Relaxed structures from a DFT study of an As dangling bond (backed by two Ga and one As) near the interface of Al2O3 on As-terminated GaAs(001)

They can include metastable forms and reference structures, such as a clean host or a free molecule. Learned potentials proposed many of the starting structures, and made any amorphous part.

A reaction's end (Al56As56FGa48H5O78), relaxed in r2SCAN:
244
Lattice="11.3358 0 0 0 11.3358 0 -0.0883 -0.3394 31.3893" pbc="T T T"
H 8.97 2.747 0.02
As 10.023 3.825 0.168
As 3.535 3.664 0.269
As 0.796 0.323 0.404
As 1.635 7.149 0.389
As 7.482 7.313 0.351
As 10.118 10.063 0.617
As 4.768 10.164 0.726
Ga 5.825 3.227 0.85
As 6.004 0.823 1.538
Ga 8.528 5.402 1.577
Ga -0.006 2.437 1.704
Ga 2.736 5.414 1.745
Ga 11.311 8.155 1.848
Ga 5.842 8.227 1.896
Ga 2.674 10.85 1.889
Ga 8.392 11.062 2.218
As 7.037 3.955 2.975
As 4.269 6.772 3.146
As 1.416 3.868 3.166
As 9.921 6.673 3.181
As 4.231 0.885 3.286
As 9.937 1.196 3.332
As 1.374 9.463 3.361
As 7.145 9.466 3.517
Ga 5.704 5.342 4.52
Ga 2.916 2.572 4.603
Ga 8.399 2.586 4.588
Ga 11.32 5.239 4.613
Ga 2.856 8.06 4.688
Ga 0.011 11.002 4.691
Ga 8.61 8.021 4.757
Ga 5.621 10.871 4.81
As 1.495 1.085 6.022
As 7.066 1.084 6.043
As 4.311 3.952 6.028
As 9.862 3.903 6.06
As 1.407 6.647 6.055
As 7.086 6.663 6.086
As 9.961 9.555 6.1
As 4.203 9.475 6.167
Ga -0.001 2.461 7.431
Ga 5.666 2.492 7.467
Ga 2.841 5.283 7.489
Ga 8.489 5.285 7.528
Ga 0.033 8.111 7.48
Ga 5.679 8.09 7.519
Ga 2.819 10.972 7.518
Ga 8.496 10.982 7.467
As 9.93 1.046 8.879
As 4.259 1.072 8.888
As 1.402 3.862 8.883
As 7.07 3.868 8.921
As 4.246 6.699 8.922
As 9.92 6.726 8.892
As 1.412 9.526 8.909
As 7.088 9.554 8.89
Ga 2.824 2.458 10.317
Ga 8.5 2.453 10.314
Ga -0.019 5.286 10.299
Ga 5.667 5.301 10.333
Ga 2.831 8.127 10.337
Ga 8.502 8.131 10.314
Ga -0.027 10.923 10.308
Ga 5.683 10.994 10.305
As 1.403 1.002 11.689
As 4.24 3.904 11.723
As 9.861 3.918 11.723
As 1.399 6.68 11.725
As 7.098 6.71 11.744
As 4.255 9.582 11.701
As 7.112 1.04 11.754
As 9.882 9.533 11.752
Ga 11.265 2.418 13.022
Ga 5.705 2.53 13.112
Ga 11.272 8.053 13.125
Ga 5.693 8.188 13.09
Ga 2.811 5.284 13.175
Ga 8.501 10.949 13.227
Ga 2.843 10.973 13.151
Ga 8.462 5.301 13.252
As 1.365 3.741 14.442
As 9.96 1.064 14.549
As 4.271 1.157 14.486
As 4.294 6.786 14.506
As 1.389 9.462 14.469
As 7.041 9.514 14.624
As 7.044 3.863 14.688
As 9.914 6.7 14.679
Ga 11.233 5.004 15.915
Ga 2.837 8.15 15.932
Ga 0.116 10.946 15.909
Ga 5.666 11.105 15.913
Ga 2.807 2.465 15.989
Ga 5.491 5.283 16.026
Ga 8.537 2.401 16.086
Ga 8.538 8.197 16.133
As 1.926 6.031 17.016
As 9.577 10.122 17.146
As 3.707 10.173 17.161
As 1.857 0.587 17.393
As 3.709 4.31 17.439
As 7.038 1.002 17.546
As 10.122 3.565 17.507
As 7.034 6.671 17.505
H 5.94 2.09 17.707
H 1.441 6.257 18.434
Al 8.681 5.186 18.576
Al 10.026 9.823 19.418
Al 4.233 10.239 19.512
O 9.716 6.096 19.671
Al 6.375 7.372 19.729
O 10.888 8.308 19.96
O 5.054 8.71 20.029
O 5.301 0.269 20.096
O 8.169 4.312 20.136
O 8.395 10.11 20.122
O 2.227 7.482 20.225
O 2.564 10.294 20.175
Al 7.256 0.1 20.303
O 2.714 1.971 20.259
Al 1.467 0.55 20.409
O 5.46 3.229 20.415
Al 1.181 9.056 20.394
O 0.053 10.634 20.404
O 5.111 6.237 20.461
O 8.24 1.578 20.566
Al 4.429 1.774 20.575
O 0.245 1.943 20.605
O 0.336 4.615 20.604
Al 3.926 7.534 20.722
Al 7.227 3.046 20.807
O 2.823 4.672 20.787
Al 1.526 5.901 20.762
O 7.723 7.724 20.798
Al 1.519 3.254 20.92
Al 9.868 4.736 20.904
Al 9.572 7.402 20.903
Al 4.57 4.674 21.131
Al 9.971 1.638 21.286
Al 7.85 9.207 21.88
O 9.677 3.251 22.06
O 9.699 6.034 22.146
O 9.589 8.875 22.148
O 7.189 10.894 22.127
O 1.055 9.037 22.17
O 1.766 0.597 22.274
O 4.392 1.68 22.346
Al 10.919 10.089 22.392
O 10.134 0.373 22.493
O 1.297 6.355 22.483
O 3.74 7.692 22.457
O 6.99 2.89 22.584
O 1.477 3.432 22.86
O 4.811 4.499 22.851
O 4.128 10.222 22.936
Al 3.396 0.371 23.019
Al 2.044 7.888 23.035
O 6.651 8.5 23.183
Al 4.908 8.787 23.289
Al 8.549 3.042 23.411
Al 1.34 1.791 23.543
Al 5.438 2.586 23.454
Al 1.291 5.044 23.669
Al 7.486 0.202 23.763
Al 9.482 5.921 23.862
O 8.622 1.526 24.22
O 11.182 10.292 24.194
O 5.993 0.921 24.38
O 8.45 4.493 24.361
Al 10.037 0.386 24.514
O 2.732 1.135 24.483
O 8.736 7.376 24.457
O -0.052 1.808 24.561
Al 4.576 5.041 24.582
O 11.053 5.338 24.584
O 2.735 5.603 24.563
O 8.628 10.393 24.568
O 2.013 8.442 24.697
Al 6.699 7.652 24.84
O 5.001 3.324 24.966
O 6.25 5.919 25.021
O 4.883 8.223 24.961
Al 9.083 8.87 25.358
Al 0.735 9.491 25.433
Al 7.449 4.862 25.838
Al 3.44 9.008 25.842
O 4.237 10.592 25.944
Al 5.596 0.368 26.033
Al 2.846 0.541 26.166
Al -0.026 1.977 26.337
O 7.544 8.48 26.273
O 10.674 8.743 26.335
O 10.338 0.491 26.439
Al 10.761 5.106 26.384
Al 2.709 6.055 26.355
O 1.905 10.338 26.374
O 4.101 5.023 26.47
O 8.952 5.584 26.6
Al 4.725 3.386 26.744
O 4.414 1.521 26.833
O 1.683 1.859 26.798
O 10.59 3.459 26.912
O 1.071 5.628 26.862
O 6.933 0.111 27.016
O 6.539 3.849 27.027
O 3.118 7.685 27.004
Al 7.691 8.339 28.004
Al 10.341 0.271 28.205
Al 11.013 8.674 28.184
O 3.682 3.145 28.414
Al 8.797 5.604 28.38
Al 1.714 2.363 28.535
O 7.389 6.663 28.505
O 10.512 5.491 28.649
Al 4.39 1.39 28.745
O 11.149 1.769 28.697
Al 0.993 5.716 28.722
O 0.952 7.583 28.703
O 9.316 8.615 28.707
O 0.206 10.324 28.652
Al 6.894 0.211 28.761
Al 6.778 3.575 28.836
Al 2.904 7.703 28.83
O 8.804 -0.049 28.908
Al 10.517 3.524 28.93
O 8.502 3.953 28.917
O 5.083 -0.216 29.017
O 6.148 1.957 29.013
O 2.804 5.871 28.999
O 2.608 0.9 29.091
O 1.016 3.9 29.063
O 6.899 9.379 29.161
O 5.577 4.869 29.381
O 4.763 7.715 29.356
O 2.961 9.438 29.351
Al 1.752 10.719 29.549
Al 3.814 4.507 29.596
Al 4.866 9.51 29.681
Al 6.064 6.546 29.761
Al 8.512 9.889 30.022
F 7.308 -0.161 30.676
H 0.604 5.841 31.04
H 6.834 3.278 31.16

A reaction's end (Al56As56FGa48H5O78), relaxed in r2SCAN:
244
Lattice="11.3358 0 0 0 11.3358 0 -0.0883 -0.3394 31.3893" pbc="T T T"
As 9.775 3.459 0.106
As 3.605 3.551 0.265
As 1.154 6.564 0.281
As 7.424 7.042 0.329
As 0.881 0.374 0.396
H 0.089 5.488 0.468
As 10.312 10.017 0.551
As 4.865 10.114 0.753
As 6.549 0.579 0.933
Ga 8.693 5.166 1.545
Ga 11.265 2.491 1.669
Ga 2.696 5.272 1.717
Ga 5.334 2.659 1.769
Ga 0.041 8.057 1.823
Ga 5.883 8.103 1.887
Ga 2.76 10.972 1.906
Ga 8.578 10.946 2.086
As 7.066 3.91 3.051
As 4.224 6.713 3.095
As 1.353 3.842 3.212
As 9.865 6.676 3.171
As 4.113 1.134 3.307
As 9.954 1.151 3.31
As 1.431 9.463 3.281
As 7.153 9.498 3.428
Ga 5.656 5.302 4.528
Ga 8.414 2.527 4.617
Ga 11.284 5.267 4.607
Ga 2.731 2.52 4.731
Ga 2.86 8.049 4.654
Ga 8.541 8.033 4.747
Ga -0.002 10.957 4.66
Ga 5.613 10.997 4.663
As 4.242 3.927 6.036
As 1.396 6.662 6.042
As 1.373 1.035 6.109
As 7.051 1.073 6.051
As 9.851 3.899 6.06
As 7.029 6.663 6.072
As 4.217 9.541 6.057
As 9.939 9.527 6.082
Ga 5.633 2.493 7.46
Ga 11.268 2.459 7.479
Ga 2.817 5.294 7.49
Ga 8.455 5.286 7.505
Ga 0.016 8.105 7.473
Ga 5.643 8.135 7.471
Ga 2.81 10.956 7.502
Ga 8.48 10.963 7.459
As 9.874 1.041 8.903
As 4.237 1.065 8.882
As 1.378 3.867 8.884
As 7.041 3.874 8.91
As 4.221 6.734 8.897
As 9.896 6.72 8.878
As 1.398 9.522 8.902
As 7.064 9.55 8.883
Ga 2.806 2.463 10.309
Ga 8.458 2.461 10.323
Ga 5.644 5.325 10.308
Ga 11.292 5.29 10.296
Ga 2.808 8.131 10.337
Ga 8.483 8.129 10.303
Ga 11.295 10.929 10.3
Ga 5.666 10.998 10.3
As 1.387 1.01 11.684
As 4.225 3.92 11.707
As 9.837 3.923 11.721
As 1.379 6.684 11.723
As 7.08 6.715 11.738
As 9.865 9.537 11.742
As 4.237 9.588 11.698
As 7.081 1.046 11.761
Ga 11.25 2.428 13.017
Ga 5.683 2.548 13.109
Ga 11.258 8.063 13.12
Ga 5.679 8.197 13.085
Ga 2.831 10.984 13.147
Ga 2.797 5.291 13.169
Ga 8.445 5.309 13.249
Ga 8.488 10.958 13.22
As 1.353 3.75 14.439
As 9.948 1.074 14.545
As 4.255 1.172 14.486
As 4.283 6.794 14.504
As 1.377 9.473 14.465
As 7.031 9.523 14.619
As 7.03 3.872 14.688
As 9.901 6.709 14.673
Ga 11.224 5.017 15.911
Ga 2.827 8.162 15.928
Ga 0.108 10.959 15.903
Ga 5.656 11.118 15.906
Ga 2.795 2.479 15.99
Ga 5.482 5.295 16.027
Ga 8.531 2.416 16.085
Ga 8.532 8.208 16.125
As 1.915 6.046 17.016
As 9.573 10.132 17.14
As 3.7 10.186 17.157
As 1.847 0.599 17.394
As 3.697 4.325 17.44
As 7.036 1.009 17.543
As 10.119 3.577 17.507
As 7.041 6.681 17.502
H 5.939 2.097 17.715
H 1.427 6.272 18.434
Al 8.699 5.213 18.583
Al 10.044 9.846 19.407
Al 4.25 10.266 19.503
O 9.742 6.121 19.676
Al 6.404 7.397 19.722
O 10.911 8.335 19.951
O 5.079 8.737 20.017
O 5.312 0.297 20.09
O 8.185 4.351 20.147
O 8.417 10.143 20.115
O 2.248 7.507 20.221
O 2.583 10.321 20.172
Al 7.274 0.135 20.278
O 2.731 2 20.252
Al 1.484 0.581 20.396
O 5.479 3.258 20.415
Al 1.201 9.083 20.384
O 0.068 10.662 20.401
O 5.138 6.261 20.454
O 8.256 1.614 20.55
Al 4.445 1.804 20.57
O 0.262 1.974 20.596
O 0.358 4.643 20.609
Al 3.951 7.558 20.703
Al 7.245 3.079 20.807
O 2.847 4.697 20.793
Al 1.551 5.925 20.763
O 7.756 7.754 20.784
Al 1.538 3.28 20.924
Al 9.891 4.768 20.913
Al 9.602 7.429 20.907
Al 4.594 4.704 21.134
Al 9.985 1.676 21.272
Al 7.882 9.247 21.855
O 9.697 3.283 22.06
O 9.618 8.913 22.141
O 7.209 10.928 22.108
O 9.736 6.065 22.16
O 1.073 9.067 22.16
O 1.78 0.627 22.268
O 4.403 1.712 22.341
O 3.775 7.723 22.437
Al 10.944 10.14 22.372
O 10.142 0.416 22.48
O 1.331 6.383 22.487
O 7.013 2.923 22.583
O 1.492 3.458 22.867
O 4.839 4.53 22.854
O 4.156 10.251 22.935
Al 3.412 0.397 23.011
Al 2.08 7.923 23.008
O 6.693 8.53 23.159
Al 4.952 8.817 23.258
Al 5.456 2.62 23.443
Al 8.571 3.077 23.413
Al 1.353 1.813 23.548
Al 7.516 0.233 23.741
Al 1.317 5.073 23.679
Al 9.527 5.945 23.883
O 8.637 1.56 24.221
O 11.225 10.365 24.171
O 6.014 0.942 24.354
O 8.493 4.519 24.373
O 8.751 7.404 24.447
Al 10.054 0.43 24.513
O 2.745 1.147 24.482
O 8.668 10.427 24.546
O -0.033 1.831 24.577
Al 4.612 5.063 24.593
O 11.1 5.384 24.617
O 2.761 5.622 24.574
O 2.07 8.507 24.66
Al 6.75 7.669 24.817
O 4.938 8.248 24.93
O 5.021 3.34 24.963
O 6.292 5.939 25.032
Al 9.117 8.901 25.328
Al 0.788 9.545 25.381
Al 3.498 9.009 25.79
Al 7.499 4.885 25.859
O 4.24 10.609 25.93
Al 5.607 0.373 25.986
Al 2.851 0.566 26.173
O 7.579 8.531 26.261
O 10.732 8.774 26.265
Al -0.011 2.025 26.353
Al 10.817 5.143 26.439
Al 2.729 6.043 26.367
O 1.898 10.374 26.399
O 10.31 0.556 26.479
O 4.137 5.037 26.473
O 8.999 5.646 26.606
Al 4.78 3.407 26.746
O 4.458 1.529 26.825
O 1.705 1.896 26.799
O 6.976 0.027 26.917
O 10.625 3.498 26.934
O 1.117 5.653 26.938
O 6.584 3.848 27.02
O 3.164 7.698 26.951
Al 7.721 8.441 27.99
Al 11.117 8.728 28.077
Al 10.332 0.377 28.246
O 3.719 3.153 28.417
Al 8.837 5.672 28.385
Al 1.74 2.401 28.542
O 7.437 6.777 28.5
Al 6.925 0.153 28.631
O 9.418 8.652 28.598
Al 4.43 1.4 28.727
O 11.206 1.818 28.726
O 10.547 5.545 28.696
O 1.026 7.658 28.661
Al 2.934 7.743 28.739
O 0.175 10.385 28.653
O 6.214 1.919 28.944
Al 6.815 3.587 28.871
O 8.521 4.03 28.879
Al 1.029 5.775 28.869
O 5.122 -0.24 28.987
O 2.879 5.938 29.043
O 8.806 0.085 29.085
O 2.645 0.906 29.055
Al 10.544 3.575 29.074
O 1.074 3.937 29.123
O 5.557 4.952 29.232
O 7.146 9.571 29.243
O 4.825 7.844 29.263
O 2.907 9.454 29.378
Al 1.725 10.778 29.547
Al 3.854 4.521 29.594
Al 6.056 6.6 29.666
Al 4.705 9.577 29.752
Al 8.846 9.813 29.912
H 6.835 0.407 30.864
F 6.788 3.595 30.886
H 6.814 4.522 31.252

A reaction's end (Al56As56FGa48H5O78), relaxed in r2SCAN:
244
Lattice="11.3358 0 0 0 11.3358 0 -0.0883 -0.3394 31.3893" pbc="T T T"
H 8.908 2.625 0.012
As 3.551 3.657 0.241
As 9.939 3.729 0.151
As 1.1 6.636 0.29
As 7.484 7.3 0.35
As 0.799 0.328 0.396
H 0.061 5.582 0.593
As 10.111 10.076 0.603
As 4.776 10.164 0.716
Ga 5.826 3.225 0.845
As 5.999 0.822 1.536
Ga 8.497 5.363 1.567
Ga 11.304 2.418 1.701
Ga 2.7 5.373 1.712
Ga 11.26 8.139 1.807
Ga 5.837 8.217 1.88
Ga 2.674 10.847 1.874
Ga 8.374 11.054 2.214
As 7.013 3.935 2.982
As 4.225 6.765 3.094
As 1.397 3.841 3.161
As 9.883 6.661 3.177
As 4.22 0.876 3.28
As 9.921 1.178 3.333
As 1.36 9.429 3.304
As 7.129 9.451 3.513
Ga 5.657 5.33 4.492
Ga 2.889 2.546 4.603
Ga 8.382 2.57 4.59
Ga 11.298 5.23 4.596
Ga 2.829 8.041 4.661
Ga -0.006 10.964 4.661
Ga 8.579 7.996 4.759
Ga 5.604 10.856 4.802
As 1.47 1.051 6.006
As 7.046 1.07 6.038
As 4.284 3.939 6.016
As 1.387 6.635 6.041
As 9.846 3.893 6.05
As 7.043 6.644 6.071
As 4.177 9.457 6.147
As 9.942 9.534 6.086
Ga -0.019 2.444 7.416
Ga 5.647 2.484 7.457
Ga 2.82 5.274 7.479
Ga 8.464 5.275 7.512
Ga 0.016 8.099 7.469
Ga 5.653 8.079 7.508
Ga 2.801 10.955 7.508
Ga 8.483 10.968 7.456
As 9.913 1.035 8.869
As 4.24 1.061 8.875
As 1.384 3.849 8.869
As 7.052 3.86 8.912
As 4.224 6.69 8.915
As 9.899 6.716 8.877
As 1.395 9.514 8.902
As 7.069 9.543 8.877
Ga 8.486 2.447 10.303
Ga 2.809 2.451 10.306
Ga 5.652 5.296 10.324
Ga 11.299 5.279 10.285
Ga 2.815 8.119 10.331
Ga 8.486 8.126 10.303
Ga 11.296 10.917 10.3
Ga 5.67 10.989 10.294
As 1.39 0.999 11.681
As 7.098 1.036 11.744
As 4.226 3.9 11.713
As 9.846 3.913 11.713
As 1.383 6.673 11.715
As 7.085 6.707 11.736
As 9.867 9.53 11.744
As 4.242 9.578 11.691
Ga 11.254 2.418 13.014
Ga 5.696 2.531 13.103
Ga 11.262 8.053 13.117
Ga 5.684 8.189 13.082
Ga 2.834 10.972 13.143
Ga 2.8 5.283 13.166
Ga 8.452 5.301 13.244
Ga 8.49 10.95 13.219
As 1.354 3.743 14.434
As 9.95 1.067 14.542
As 4.263 1.158 14.477
As 4.285 6.788 14.498
As 1.38 9.463 14.462
As 7.032 9.516 14.617
As 7.035 3.865 14.68
As 9.904 6.701 14.671
Ga 11.226 5.01 15.91
Ga 2.83 8.155 15.927
Ga 0.109 10.95 15.902
Ga 5.659 11.11 15.908
Ga 2.801 2.469 15.978
Ga 5.486 5.289 16.021
Ga 8.531 2.41 16.082
Ga 8.532 8.202 16.126
As 1.921 6.036 17.01
As 9.571 10.128 17.139
As 3.702 10.181 17.157
As 1.851 0.595 17.383
As 3.703 4.312 17.431
As 7.032 1.011 17.54
As 10.113 3.577 17.505
As 7.031 6.682 17.501
H 5.935 2.1 17.7
H 1.439 6.264 18.429
Al 8.687 5.211 18.579
Al 10.031 9.851 19.413
Al 4.24 10.27 19.507
O 9.726 6.123 19.671
Al 6.386 7.401 19.724
O 10.897 8.338 19.954
O 5.065 8.742 20.022
O 5.305 0.301 20.092
O 8.176 4.347 20.142
O 8.404 10.146 20.119
O 2.234 7.511 20.218
O 2.571 10.325 20.172
Al 7.261 0.135 20.297
O 2.721 2.001 20.253
Al 1.474 0.582 20.406
O 5.468 3.263 20.415
Al 1.188 9.087 20.386
O 0.059 10.665 20.396
O 5.12 6.268 20.454
O 8.244 1.614 20.562
Al 4.436 1.808 20.571
O 0.252 1.975 20.601
O 0.346 4.647 20.603
Al 3.935 7.565 20.711
Al 7.233 3.082 20.812
O 2.834 4.702 20.784
Al 1.537 5.931 20.763
O 7.737 7.757 20.786
Al 1.528 3.286 20.918
Al 9.879 4.768 20.908
Al 9.584 7.432 20.902
Al 4.58 4.709 21.133
Al 9.977 1.672 21.283
Al 7.863 9.244 21.868
O 9.686 3.284 22.06
O 9.6 8.909 22.142
O 7.197 10.93 22.122
O 9.72 6.067 22.152
O 1.062 9.069 22.161
O 1.774 0.631 22.27
O 4.399 1.716 22.343
O 3.752 7.728 22.445
Al 10.928 10.124 22.388
O 10.142 0.407 22.487
O 1.314 6.387 22.485
O 6.999 2.931 22.588
O 1.488 3.468 22.858
O 4.821 4.542 22.852
O 4.143 10.258 22.927
Al 3.405 0.404 23.014
Al 2.057 7.925 23.025
O 6.669 8.53 23.167
Al 4.927 8.822 23.27
Al 8.56 3.081 23.413
Al 1.35 1.826 23.541
Al 5.445 2.621 23.453
Al 1.304 5.078 23.676
Al 7.499 0.238 23.757
Al 9.51 5.957 23.873
O 8.633 1.562 24.216
O 11.196 10.333 24.187
O 6.005 0.959 24.375
O 8.474 4.53 24.365
Al 10.049 0.425 24.511
O 2.742 1.167 24.478
O 8.751 7.412 24.454
O -0.042 1.85 24.558
Al 4.587 5.08 24.588
O 11.08 5.384 24.607
O 2.741 5.631 24.578
O 8.641 10.43 24.563
O 2.03 8.492 24.681
Al 6.718 7.686 24.828
O 4.905 8.26 24.941
O 4.993 3.357 24.962
O 6.269 5.954 25.021
Al 9.098 8.907 25.354
Al 0.752 9.533 25.426
Al 7.475 4.906 25.842
Al 3.462 9.042 25.812
O 4.249 10.628 25.934
Al 5.608 0.403 26.027
Al 2.856 0.578 26.164
Al -0.013 2.023 26.335
O 7.557 8.519 26.266
O 10.69 8.782 26.326
O 10.35 0.534 26.432
Al 10.798 5.158 26.421
Al 2.71 6.072 26.373
O 1.916 10.377 26.374
O 4.12 5.062 26.478
O 8.977 5.628 26.609
Al 4.734 3.42 26.739
O 4.426 1.554 26.831
O 1.697 1.902 26.793
O 10.61 3.503 26.923
O 1.091 5.673 26.929
O 6.945 0.147 27.011
O 6.553 3.881 27.011
O 3.145 7.719 26.97
Al 7.707 8.375 27.995
Al 10.356 0.314 28.195
Al 11.034 8.718 28.173
O 3.69 3.182 28.406
Al 8.814 5.642 28.389
Al 1.728 2.406 28.535
O 7.405 6.702 28.5
O 0.218 10.369 28.642
Al 4.4 1.426 28.742
O 11.169 1.805 28.69
O 10.522 5.527 28.681
O 0.992 7.659 28.7
O 9.334 8.659 28.694
Al 6.908 0.261 28.755
Al 6.788 3.613 28.816
Al 2.94 7.754 28.768
O 8.818 -0.001 28.898
Al 10.538 3.558 28.938
O 8.505 3.99 28.911
Al 1.006 5.785 28.859
O 5.099 -0.178 29.014
O 6.158 1.997 29.005
O 2.846 5.938 29.026
O 2.62 0.932 29.08
O 1.034 3.933 29.097
O 6.919 9.414 29.159
O 4.792 7.759 29.327
O 5.591 4.9 29.371
O 2.978 9.464 29.363
Al 1.766 10.751 29.535
Al 3.829 4.544 29.59
Al 6.077 6.577 29.745
Al 4.899 9.546 29.674
Al 8.529 9.934 30.002
F 7.321 -0.116 30.664
H 6.837 3.29 31.169

A reaction's end (Al56As56FGa48H5O78), relaxed in r2SCAN:
244
Lattice="11.3358 0 0 0 11.3358 0 -0.0883 -0.3394 31.3893" pbc="T T T"
As 1.144 6.586 0.238
As 0.9 0.627 0.287
As 3.759 3.581 0.333
As 9.773 3.69 0.267
As 7.638 7.559 0.279
H 8.616 2.709 0.352
H 0.094 5.563 0.6
As 10.377 10.189 0.554
As 4.813 10.273 0.644
As 6.567 0.647 0.936
Ga 8.57 5.526 1.568
Ga 2.786 5.331 1.675
Ga 11.306 2.422 1.768
Ga 5.421 2.749 1.837
Ga 0.086 8.231 1.763
Ga 5.884 8.362 1.834
Ga 2.729 11.209 1.821
Ga 8.591 11 2.09
As 4.274 6.85 3.029
As 7.099 4.08 3.063
As 1.358 3.947 3.17
As 9.938 6.837 3.165
As 1.491 9.615 3.225
As 4.154 1.224 3.32
As 9.901 1.227 3.366
As 7.146 9.626 3.469
Ga 5.651 5.438 4.523
Ga 8.436 2.677 4.644
Ga 11.318 5.374 4.591
Ga 2.897 8.185 4.599
Ga 0.02 11.039 4.648
Ga 2.743 2.622 4.7
Ga 8.557 8.143 4.743
Ga 5.619 11.116 4.702
As 4.244 4.037 6.019
As 1.435 6.784 6.005
As 1.39 1.132 6.091
As 7.06 1.208 6.061
As 9.893 4.019 6.069
As 7.051 6.763 6.07
As 4.234 9.633 6.067
As 9.954 9.63 6.083
Ga 11.293 2.549 7.477
Ga 5.629 2.604 7.463
Ga 2.827 5.402 7.475
Ga 8.47 5.38 7.509
Ga 0.035 8.196 7.459
Ga 5.66 8.225 7.475
Ga 2.817 11.048 7.497
Ga 8.495 11.075 7.454
As 9.894 1.133 8.905
As 4.245 1.154 8.879
As 1.399 3.961 8.877
As 7.054 3.964 8.913
As 4.238 6.819 8.899
As 9.919 6.808 8.874
As 1.41 9.607 8.9
As 7.084 9.644 8.876
Ga 2.815 2.545 10.308
Ga 8.466 2.539 10.326
Ga 5.654 5.404 10.315
Ga 11.303 5.365 10.296
Ga 2.819 8.21 10.338
Ga 8.498 8.211 10.296
Ga 11.305 11.006 10.301
Ga 5.675 11.078 10.296
As 1.398 1.085 11.684
As 4.24 3.986 11.713
As 9.851 3.992 11.726
As 1.393 6.751 11.725
As 7.099 6.789 11.736
As 9.878 9.605 11.743
As 4.252 9.661 11.7
As 7.093 1.112 11.764
Ga 11.256 2.487 13.027
Ga 5.689 2.602 13.118
Ga 11.264 8.122 13.123
Ga 5.692 8.259 13.085
Ga 2.838 11.052 13.146
Ga 2.808 5.349 13.173
Ga 8.495 11.012 13.223
Ga 8.451 5.37 13.253
As 1.366 3.802 14.447
As 4.26 1.226 14.501
As 4.304 6.846 14.5
As 1.388 9.53 14.459
As 9.958 1.116 14.551
As 7.042 9.573 14.631
As 7.04 3.919 14.693
As 9.908 6.761 14.681
Ga 11.231 5.064 15.917
Ga 2.832 8.202 15.909
Ga 0.123 11.001 15.915
Ga 5.653 11.156 15.916
Ga 2.796 2.525 16.015
Ga 5.486 5.335 16.032
Ga 8.534 2.446 16.089
Ga 8.54 8.251 16.143
As 1.912 6.112 17.009
As 3.705 10.205 17.168
As 9.598 10.166 17.167
As 1.859 0.625 17.418
As 10.148 3.583 17.498
As 3.69 4.39 17.455
As 7.062 6.678 17.515
As 7.031 1.039 17.555
H 5.933 2.123 17.733
H 1.451 6.391 18.416
Al 8.711 5.181 18.591
Al 10.061 9.806 19.427
Al 4.237 10.201 19.52
O 9.768 6.058 19.691
Al 6.405 7.328 19.746
O 10.926 8.289 19.957
O 5.06 8.665 20.044
O 5.303 0.228 20.116
O 8.183 4.306 20.149
O 8.416 10.091 20.118
O 2.573 10.256 20.207
Al 7.268 0.085 20.277
O 2.721 1.933 20.313
O 2.237 7.42 20.302
O 5.466 3.172 20.443
Al 1.203 9.016 20.436
Al 1.478 0.524 20.464
O 8.276 1.547 20.532
O 5.153 6.187 20.516
O 0.069 10.607 20.46
Al 4.429 1.718 20.625
O 0.263 1.919 20.638
O 0.383 4.595 20.69
Al 3.951 7.476 20.746
Al 7.255 3.008 20.775
O 7.785 7.693 20.769
O 2.858 4.624 20.879
Al 9.907 4.706 20.928
Al 1.574 5.858 20.922
Al 9.624 7.372 20.91
Al 1.541 3.216 21.006
Al 4.604 4.619 21.182
Al 9.983 1.597 21.288
Al 7.903 9.209 21.816
O 9.692 3.207 22.052
O 9.628 8.863 22.138
O 7.192 10.879 22.101
O 9.81 6.022 22.165
O 1.072 9.001 22.22
O 1.733 0.581 22.344
O 4.353 1.635 22.4
Al 10.945 10.08 22.417
O 10.127 0.346 22.517
O 7.018 2.824 22.544
O 3.793 7.678 22.48
O 1.431 6.327 22.65
O 4.825 4.384 22.905
O 1.487 3.4 22.97
O 4.059 10.187 23.004
Al 3.35 0.352 23.129
Al 2.119 7.925 23.103
O 6.708 8.487 23.078
Al 4.985 8.81 23.212
Al 5.476 2.554 23.408
Al 8.563 2.985 23.397
Al 1.257 1.756 23.635
Al 7.424 0.129 23.772
Al 1.41 5.007 23.841
Al 9.605 5.896 23.886
O 8.531 1.472 24.227
O 11.178 10.267 24.246
O 8.556 4.469 24.291
O 5.878 0.738 24.362
O 8.739 7.347 24.379
Al 9.964 0.342 24.517
O 8.622 10.341 24.537
O 2.607 1.045 24.601
O 11.131 1.8 24.575
Al 4.704 4.922 24.667
O 11.151 5.374 24.697
Al 6.811 7.609 24.722
O 2.888 5.444 24.752
O 2.111 8.533 24.774
O 5.05 8.229 24.878
O 5.386 3.26 24.976
O 6.312 5.895 24.988
Al 9.13 8.817 25.303
Al 0.732 9.461 25.491
Al 7.597 4.882 25.746
Al 3.654 8.781 25.793
Al 5.407 0.266 26.014
O 4.066 10.462 26.127
O 7.557 8.515 26.182
Al 11.039 2.047 26.346
O 10.688 8.583 26.287
Al 2.624 0.683 26.376
O 10.163 0.487 26.501
Al 10.824 5.199 26.526
O 8.982 5.715 26.5
O 4.311 4.732 26.603
Al 2.892 5.736 26.617
O 1.61 10.456 26.618
O 4.283 1.546 26.749
Al 5.184 3.21 26.747
O 1.405 2.054 26.756
O 6.828 0.15 26.942
O 3.375 7.462 26.931
O 10.375 3.533 27.003
O 6.917 3.83 26.961
O 1.207 5.434 26.988
Al 7.55 8.456 27.908
Al 10.954 8.229 28.161
Al 10.25 0.104 28.258
Al 8.829 5.924 28.261
O 10.571 6.29 28.288
O 7.284 6.789 28.388
Al 1.777 10.35 28.445
O 2.452 0.641 28.483
Al 6.992 0.164 28.649
Al 1.379 2.399 28.559
O 5.303 2.857 28.561
O 9.203 8.513 28.641
O 0.021 10.048 28.616
Al 4.086 1.493 28.669
O 1.26 7.635 28.653
Al 3.139 7.598 28.726
O 10.954 1.678 28.753
Al 6.923 3.659 28.767
O 2.992 2.965 28.86
Al 1.066 5.733 28.869
O 2.989 5.72 28.908
O 8.623 4.328 28.985
O 3.164 9.421 28.97
O 8.749 -0.243 29.125
O 5.181 0.135 29.138
F 7.516 1.947 29.069
Al 10.212 3.36 29.051
O 6.81 9.557 29.105
O 0.55 3.987 29.153
O 4.836 7.761 29.439
Al 4.086 4.253 29.491
O 5.805 4.941 29.549
Al 4.886 9.666 29.602
Al 6.151 6.628 29.801
Al 8.693 9.524 30.078
H 6.883 0.519 30.884
